Computed values

- AuAlS2 (space group P42/m): r2SCAN meta-GGA cell parameter a 5.982 angstrom, c lattice constant 6.031 angstrom
- Hf₃S₂SeTe₃ (space group #157), neutral antisite Se on the Te sublattice, 27-atom supercell, elemental reference states: PET-OMAD-S+D3(BJ) (machine-learned potential) formation energy E_f -0.70 eV